Computed values

Calculations on MgCd2Hg2Se5 (Imm2) with r2SCAN (remark: doubtful) yield an average lattice thermal conductivity at 300 K of 0.993 W/mK.

Calculations on SrSiO3 (Pm-3m, #221) (-1.6% uniaxial strain parallel to [110]) with PET-MAD-S 1.6 (machine-learned potential) yield an average lattice thermal conductivity at 300 K of 16.32 W/mK and a mean phonon thermal conductivity κ_ph at 300 K, excluding phonon-isotope scattering of 16.42 W/mK.